DFT results

According to DFT-r2SCAN, Sc3Ge7 (Cmmm) has a maximum phonon energy of 35 meV.